Simulation summary

MgInGa2 (P4/mmm) by r²SCAN -> hyperbolic window width 0.00 eV, mean imaginary part of the interband dielectric function from 800 to 2500 nm 76